Calculated properties

[r2SCAN meta-GGA] amorphous In-Ga oxide (In:Ga = 1:2), O atom (bonded to 2 In and 1 Ga; 3.50 Å from the defect) at an O vacancy holding two H (charge 0; as two H on metals; the missing O was bonded to 3 Ga; nearest metals Ga at 1.9 Å, Ga at 2.3 Å, Ga at 2.4 Å, Ga at 2.9 Å and Ga at 3.0 Å) (remark: not checked against measurements; a learned potential made the glass; with the core hole its sign may differ): initial-state chemical shift of the O 1s binding energy from its mean in the defect-free film = -0.21 eV, initial-state ΔBE(O 1s) vs. the same atom without the defect = 0.26 eV
[HISS] Si dangling bond (backed by two Si and one O) with added H near the interface of Al-doped HfO2/SiO2 on Si(001), 0.6 Å into the Si from interface 1, the upper (001) face of Si against SiO2 (remark: one site in one model; a lower structure may be missing; the same calculation in HSE06 missed its lab check): energy change on passivation, with atoms exchanged with H2 molecules and the Fermi level at the centre of the silicon band gap (negative if energy is released) = -1.45 eV
[r2SCAN ΔSCF] amorphous Ga-Zn-O with Ga:Zn = 1:1, Ga atom (with a share of the trapped electrons; neighbours O at 1.84, 1.91 and 2.04 Å; nearest metal Zn at 2.41 Å; 4.08 Å from the defect) at interstitial H (charge -1; as a hydroxyl; nearest metals Zn at 2.2 Å, Ga at 2.5 Å, Zn at 2.5 Å, Zn at 2.7 Å and Ga at 3.0 Å) (remark: not checked against measurements; a learned potential made the glass; metals trap two of the electrons; without the cell's charged background, about 0.2 eV higher per unit of positive charge): ΔEB(Ga 2p) with respect to the pristine-film Ga average = -1.06 eV
[optB88-vdW//rev-vdW-DF2] reaction tmm* → CH2C(CH)CH2* + H* on Hf/N-terminated HfN(100), tmm: trimethylenemethane (remark: the same calculation in rev-vdW-DF2 missed its lab check): Ea from the adsorbed reactant = 1.52 eV
[HSE06 on r2SCAN geometries] amorphous mixed oxide of indium, gallium and zinc in the atomic proportions 3:1:2, O atom (bonded to 2 In and 2 Zn; 3.68 Å from the defect) at interstitial H (charge -1; as a hydroxyl; nearest metals Ga at 2.3 Å, Zn at 2.5 Å, In at 2.6 Å, In at 2.8 Å and Zn at 2.8 Å) (remark: such values missed their lab check; a learned potential made the glass; it may ionize in a larger cell; metals trap two of the electrons, and in HSE06 such forms are almost never as stable as charge +1): C_Q (e²qQ/h) of ¹⁷O = 2.38 MHz
[transition-state theory on PBEsol with r2SCAN+rVV10's prefactor] one adsorbed Pt atom on a (111)-oriented Ir substrate compressed by 1.5% along both in-plane directions (remark: not checked against measurements): single-path hopping rate in the most favourable direction at 25 °C = 4.1e+07 s⁻¹, single-path hopping rate in the most favourable direction at 100 °C = 3.5e+08 s⁻¹, single-path hopping rate in the most favourable direction at 250 °C = 3.9e+09 s⁻¹, single-path hopping rate in the most favourable direction at 400 °C = 1.5e+10 s⁻¹
[LAK on r2SCAN geometries] amorphous mixed oxide of indium, gallium and zinc in the atomic proportions 2:1:3, O atom (bonded to 2 Ga and 1 Zn; 3.89 Å from the defect) at an O vacancy with two H 3.6 and 3.9 Å away (charge +2; as one H on metal and a hydroxyl; the missing O was bonded to 1 In and 3 Zn; the metals nearest to the vacant site are Zn at 1.7 Å, Zn at 2.2 Å, Zn at 2.2 Å, In at 2.5 Å and Zn at 3.0 Å) (remark: such values missed their lab check; a learned potential made the glass): C_Q (e²qQ/h) of ¹⁷O = 4.41 MHz
[r2SCAN ΔSCF on r2SCAN+rVV10 geometries] bare Al(111), Mo atom (in C6MoO5; bonded to 6 C) of reacted Mo(CO)6 (split into C6MoO5 (on Al) and O (on Al)), coverage 0.91 per nm² (remark: its lab check passed, but had no case like this; its calibration, in a metal, may not carry over; other products may be lower; less sure for a transition metal in a compound): EB(Mo 3d5/2) (EF = 0, calibrated to one experimental line) = 227.98 eV
[r2SCAN meta-GGA] amorphous Ga-Zn-O with Ga:Zn = 1:5, Zn atom (bonded to 4 O; 2.44 Å from the defect) at interstitial H (charge +1; as a hydroxyl; nearest metals Zn at 2.3 Å, Zn at 2.4 Å, Zn at 2.4 Å, Ga at 2.6 Å and Zn at 3.1 Å) (remark: such values missed their lab check; a learned potential made the glass; includes a lasting rearrangement of the glass): C_Q (e²qQ/h) of ⁶⁷Zn = -26.8 MHz, EFG asymmetry parameter η = 0.37
[r2SCAN meta-GGA] RhAl [Pm-3m], Ca migration by the vacancy mechanism, on Al's site, paired with a vacancy of Al (remark: not checked against measurements; an upper bound; activation energies built on it missed their lab check): activation energy for migration in three dimensions = 2.02 eV, peak energy of the highest impurity–vacancy exchange step, measured from the most strongly bound impurity–vacancy pair = 1.36 eV
[r2SCAN+rVV10] unsupported orthorhombic GeO2(001) film (α-PbO2 type, Pbcn, 6 cation layers), indexed on a 4.3 × 5.3 × 4.8 Å cell, 2×1 cell, with 5 H2O taken up on each face per 46 Å² cell (remark: not checked against measurements; some molecules are loosely bound and turn easily; sensitive to the arrangement of H; the k-mesh can miss a band edge): E_vac − E_CBM(bulk) averaged over both faces = 4.55 eV
[r2SCAN meta-GGA] amorphous mixed oxide of indium, gallium and zinc in the atomic proportions 1:3:2, O atom (bonded to 1 In and 2 Ga; 2.64 Å from the defect) at interstitial H (charge -1; as H on metal; nearest metals Zn at 1.6 Å, Ga at 1.9 Å, Ga at 2.7 Å, Zn at 2.7 Å and Zn at 3.6 Å) (remark: such values missed their lab check; a learned potential made the glass; usually not the lowest form at this charge): C_Q (e²qQ/h) of ¹⁷O = 3.76 MHz, EFG asymmetry parameter η = 0.58
[r2SCAN meta-GGA] Fe in fcc Cu at the Σ = 11 symmetric tilt boundary, GB plane (113), rotation axis [1-10], substituting on the most compressed Cu site, one solute atom per 0.85 nm² (remark: this method missed its lab check): solute segregation energy, referenced to a substitutional site in bulk Cu (negative values favour segregation) = -0.01 eV
[r2SCAN meta-GGA] amorphous mixed oxide of indium, gallium and zinc in the atomic proportions 1:1:4, O atom (bonded to 2 In and 2 Zn; 3.33 Å from the defect) at an O vacancy holding one H (charge +1; as H on metal; the missing O was bonded to 1 In and 2 Zn; nearest metals Zn at 1.7 Å, Zn at 1.7 Å, Zn at 2.8 Å, In at 3.0 Å and In at 3.3 Å) (remark: not checked against measurements; a learned potential made the glass; includes a lasting rearrangement of the glass; without the cell's charged background, about 0.2 eV higher per unit of positive charge; with the core hole its sign may differ): initial-state chemical shift of the O 1s binding energy from its mean in the defect-free film = 0.23 eV, initial-state ΔBE(O 1s) vs. the same atom without the defect = -0.20 eV
[r2SCAN-D4/SMD//B3LYP-D4] Zr–O bond cleavage by H3PO4 in the zirconium silicate cluster model Zr(OSiH3)2(OH)-OSiH3 in aqueous solution, 3 further explicit waters, etchant at 1 mol/L, an alternative to the lowest path found, a path on which the metal first binds the new group (remark: this method missed its lab check; rough, as a constrained structure stands in for a saddle; the metal has fewer neighbors than in many solids, so may react far more easily than its film; the metal may hold too few waters; ωB97M-V's barriers on metals are below measured ones; forms with a further bridge, which can be much lower, were left out): Gibbs free energy barrier at 25 °C (largest rise from the reactants or any preceding minimum) = 55.0 kJ/mol
[PBEsol on r2SCAN geometries] MoC [P-6m2], palladium substituting for molybdenum (remark: not checked against measurements): defect formation energy of dissolved Pd, chemical potentials fixed by bulk Pd and bulk Mo = 3.13 eV